First-principles data

vacant O site with 2 N occupying 2 adjacent O sites, near the amorphous SiO2/amorphous InGaZnO4 interface, z = 6.4 Å into amorphous InGaZnO4, with z = 0 at interface 1 by HISS (remark: one site in one model; a metastable level in HSE06; a nearby site is lower; a lower state of another sort isn't counted; includes a wider rearrangement of the stack; the same calculation in HSE06 missed its lab check) → (+3/+2) charge transition level above the a-InGaZnO4 VBM 2.23 eV